Calculated properties

cinnabar (HgS) was studied in r2SCAN+rVV10, where its K0 equals 25 GPa. In the lab, it shows a bulk modulus of 19.4 GPa (cinnabar, diamond-anvil powder XRD).
Within DFT (r2SCAN), MnTa2V3 [R-3m] is found to have a K0 of 229 GPa.
Sr2Al6O11 [Pnnm] was studied in DFT (r2SCAN), where its K0 equals 123 GPa.
Within DFT (r2SCAN), Ge4La2Zr3 [Pnma] is found to have a K0 of 94 GPa.